Compound & Space group & System & Method & Result \\
\hline
EuAuIn4(010) & Cmcm & outermost layer a half-occupied layer of In, subsurface In & r2SCAN & outer atoms move out from slab middle (In) -0.15 Å \\
Co2GaAl & P4/mmm & (111) surface, ending in Co2GaAl over Co2GaAl & r2SCAN & outer atoms move out from slab middle (Co) -0.04 Å; outer atoms move out from slab middle (Ga) 0.15 Å; outer atoms move out from slab middle (Al) 0.05 Å \\
Pd2In(001) & Pnma & outermost layer Pd, subsurface In & r2SCAN & outer atoms move out from slab middle (Pd) -0.15 Å \\
BaTeO4 & P21/c & (001) surface, ending in O over Ba & r2SCAN & outer atoms move out from slab middle (O) 0.03 Å \\
LaRh2B2C(112) & I4/mmm & outermost layer B, subsurface LaRh2C & r2SCAN & outer atoms move out from slab middle (B) -0.40 Å \\
LiYbCu2P2 & P-3m1 & (01-11) surface, ending in half a plane of Li over Cu & r2SCAN & outer atoms move out from slab middle (Li) 0.02 Å \\
Au3F8(010) & P2_1/c & outermost layer F, subsurface Au & r²SCAN+rVV10 & outer atoms move out from slab middle (F) 0.07 Å \\
WMo2Se6 & P-6m2 & (0001) surface, ending in Se over Mo, Se and Se & r²SCAN+rVV10 & outer atoms move out from slab middle (Se) 0.00 Å \\
Hg4TeS3(010) & Pmn2_1 & outermost layer Hg2S2, subsurface Hg & r²SCAN+rVV10 & outer atoms move out from slab middle (S) 0.14 Å; outer atoms move out from slab middle (Hg) -0.64 Å \\
Bi2AsS2 & C2/m & (100) surface, ending in S over Bi and As & r²SCAN+rVV10 & outer atoms move out from slab middle (S) 0.06 Å \\
BaIrO2(010) & Cmcm & outermost layer Ba, subsurface 2 O & r2SCAN & outer atoms move out from slab middle (Ba) -0.19 Å \\
orthorhombic FeGaO3(100) & - & outermost layer O (out of 3 O), subsurface 2 O (out of 3 O) and Fe2Ga2O3 & r²SCAN+U & outer atoms move out from slab middle (O) 0.11 Å \\